First-principles data

hydroxylated m-HfO₂(-111) with terminal and bridging OH coverages of 2.3 and 2.3 nm⁻², O atom (bonded to C, and to Hf of the surface) of intact adsorbed hexafluoroacetylacetone (enol), coverage 0.76 per nm²; r²SCAN on r²SCAN+rVV10 geometries (remark: at best metastable, as a reacted form is lower; a bond of the surface opens); Q_Bader of O (ground state) -1.25 e; O Bader charge (core-hole state, incl. hole charge) -0.74 e; number of electrons gained by the adsorbate on core-hole formation from Bader analysis, which overestimates the charge transfer 0.22
gaseous WF5Cl, name: chloropentafluorotungsten; ωB97X-D3(BJ); zero-point vibrational energy 0.371 eV; lowest normal-mode frequency (harmonic) 123 1/cm; harmonic wavenumber of the highest-frequency mode 764 1/cm
SnCl₂ on hydroxylated α-cristobalite SiO₂(101) with 4.9 Q3 silanols per nm², coverage 0.61 per nm², intact; r²SCAN+rVV10; shortest bond length between an Sn atom of the adsorbate and an O atom of the surface 2.31 Å; shortest H-bond distance r(H···Cl), surface O-H donor 2.21 Å; largest Δd(Sn-Cl) on adsorption 0.072 Å
vacancy-compensated Zn-doped wurtzite AlN (Zn on 6.25% of cation sites, vacancies on 2.08% of N sites), stress-free, one quasi-random Al45Zn3N47 cell; r²SCAN+rVV10; mean Al charge state from Bader partitioning, positive for electron loss 2.50 e; mean Zn charge state from Bader partitioning, positive for electron loss 1.05 e; mean N charge state from Bader partitioning, positive for electron loss -2.46 e
Σ83 (735)[11-2] symmetric tilt grain boundary in rock-salt MgO; HSE06 hybrid DFT (remark: from thin grains and few k-points, so it can be tenths of an eV off; the two grains' band edges are offset, which narrows the gap); calculated energy gap 4.47 eV; position of the highest occupied level relative to the bulk valence band edge 0.31 eV; E_LUL − E_CBM,bulk -1.44 eV
a-SiN:H with 20 at.% H (Si₄₄N₆₂H₂₆ model), reaction Si-N + H2O → Si-OH + H-N of one molecule with one Si-N bond, at one 1.8 Å bond picked as typical, with the attacked Si bonded to 4 N, and the leaving N to 3 Si at angles of 113° and 140° to the bond; PBE0-D3(BJ) on r²SCAN+rVV10 geometries (remark: barely checked against measurements; the glass is a bond-switching model; probably about 0.2 eV too low, to judge by coupled cluster on molecules; the attacked bond doesn't fully break); E_a (from the molecule's lowest state next to the bond) 2.23 eV
beta-silicon nitride, zirconium-on-silicon substitution, neutral, 1e20 defects/cm³; r²SCAN + T-matrix and Boltzmann transport (remark: this method missed its lab check; may not be converged in the phonon mesh; this method makes the pure crystal's conductivity far too high); lattice thermal conductivity perpendicular to the c axis at 300 K 53.4 W m-1 K-1; κ_ph(300 K) along c 96.9 W m-1 K-1
gaseous CH3OO⁺, cation of: methylperoxyl radical; ωB97M-V//ωB97X-D3(BJ) (remark: the ion is at best metastable); multiplicity of the most stable spin state 3
reactant complex of the gas-phase ligand exchange Cu(dmap)2 + BH3 → CuH(dmap) + BH2OCH(CH2N(CH3)2)(CH3), doublet; dmap: 1-dimethylamino-2-propoxide; ωB97X-D3(BJ); B–O separation for the bond created by the reaction 1.56 Å; Mayer bond order (MBO) of the B–O bond created during the reaction 0.60
near-interface Ge dangling bond backed by three Ge, Al₂O₃ on Ge(001), 0.6 Å into the Ge from interface 2, the lower (001) face of Ge against Al2O3, total charge +1, reaction: Ge-H + H on an anion → bare Ge + H2; HSE06 hybrid DFT (remark: one path at one site in one model; the end was held apart, and is no minimum; not checked against measurements); FS energy vs. bare neutral DB, H₂(g) and a hole at the Ge VB edge 0.39 eV
CsCl-type IrAl(110) with one surface Al vacancy per cell, 101 Å² surface cell; LAK + Boltzmann transport (remark: the same calculation in r2SCAN missed its lab check on pure metals; a wider cell would probably scatter more); 1 - p (0 for a specular surface) 0.382; resistivity size-effect coefficient per surface, Δρ × t, thick-film limit, average over current directions 18.67 μΩ cm nm; one surface's contribution to (ρ − ρ_0)d in a thick film with current along [001] 8.51 μΩ cm nm; one surface's contribution to (ρ − ρ_0)d in a thick film with current along [1-10] 29.13 μΩ cm nm; diffuse scattering cross-section per defect, σ_diff 10.0 Å²; rise in ρd above the clean-surface value, normalised to one defect per nm² 4.86 μΩ cm nm
gaseous Nb(vinyl)Cl4, name: tetrachloro(vinyl)niobium; ωB97M-V without VV10//ωB97X-D3(BJ); permanent dipole moment (PDM) 1.63 D
CCHCHCHO(a) → CCHCHCO(a) + H(a) on the W(110) facet; RPBE//rev-vdW-DF2; intrinsic activation energy of the surface step, from the adsorbed reactant 0.37 eV
gas-phase dissociative ionization e⁻ + GeCl(OEt) → Ge(OEt) + Cl⁺ + 2 e⁻; B2GP-PLYP-D3(BJ)//ωB97X-D3(BJ) (remark: not checked against measurements); minimum energy thermochemically required for the reaction at 0 K 17.17 eV
rutile stannic oxide, beryllium-on-tin substitution; r²SCAN with HSE06 band edges (remark: the host's gap may be too narrow; the carriers probably lie mostly on the host's atoms); double donor level (+2/+1) above E_v 0.82 eV; double donor level (+2/+1) below E_c 2.03 eV
gas-phase reaction CH3CH(CH3)NC(CH3)NC(CH3)CH3 → CH3CHNC(CH3)NC(CH3)CH3 + CH3; optB88-vdW//PBE0-D3(BJ) (remark: not checked against measurements); enthalpy of reaction at 298 K 283.6 kJ mol⁻¹